Calculated properties

With r²SCAN+rVV10, we obtain for C3H6Cl9N7OP6 (P-1, no. 2) a mean Bader charge on carbon atoms of 0.23 e, a mean Bader charge on hydrogen atoms of 0.06 e, a mean Bader charge on phosphorus atoms of 3.42 e, a mean Bader charge on oxygen atoms of -1.38 e, a mean Bader charge on nitrogen atoms of -2.10 e and a mean Bader charge on chlorine atoms of -0.62 e.
With r²SCAN+rVV10, we obtain for PuRb3Se6Y2 (C2/m, no. 12) a mean Bader charge on rubidium atoms of 0.79 e, a mean Bader charge on yttrium atoms of 1.98 e, a mean Bader charge on plutonium atoms of 1.75 e and a mean Bader charge on selenium atoms of -1.34 e.
Calculations on In6LaPd4 (I-42m, no. 121) with DFT-r2SCAN yield a mean Bader charge on lanthanum atoms of 1.50 e, a mean Bader charge on palladium atoms of -0.86 e and a mean Bader charge on indium atoms of 0.32 e.
Calculations on S5SeY6 (C2/m, no. 12) with DFT-r2SCAN yield a mean Bader charge on yttrium atoms of 1.72 e, a mean Bader charge on selenium atoms of -1.57 e and a mean Bader charge on sulfur atoms of -1.75 e.